Computed values

Within r2SCAN, FrRb2Ag3Bi2 [R-3m] is found to have a lowest ω$_{opt}$(Γ) (< 0 if imaginary) of 25.93 cm^-1, an average high-frequency dielectric constant of 7.846 and a static refractive index n(0) averaged over directions of 2.801.